First-principles data

Mn2Pd8In (C2/m)
functional: DFT (r2SCAN)
net spin moment: 0.00 μB per atom